Calculated properties

compound & space group & system & functional & remark & result \\
\hline
hexagonal La$_{2}$O$_{3}$ & P$\bar{3}$m1 & Hf$_{\mathrm{La}}$–N$_{\mathrm{O}}$ center, charge -2, on the O site with 4 La at 2.37 to 2.45 Å, atom: N with 1 Hf at 2.02 Å and 4 La at 2.44 to 3.28 Å, part of the defect & r²SCAN & - & ground-state Bader charge of N -1.73 e \\
α-cristobalite SiO$_{2}$(101) with 4.9 Q³ silanols/nm² & - & C atom (in C9H17N2O3Zr; bonded to 2 H, N and O) of the adsorbed product of the step O-Zr(C5H5)(NMe2)2* + O3 → O-Zr(C5H5)(NMe2)(NMeCH2-OOOH)* (earlier: ZrCp(NMe2)3 binds at O-H and loses NMe2 as HNMe2), surface coverage 0.61 nm⁻² & r²SCAN on r²SCAN+rVV10 geometries & the product may have lower forms & ground-state Bader charge of C 0.93 e; Bader charge on C in the core-hole state, including the charge of the hole -0.26 e \\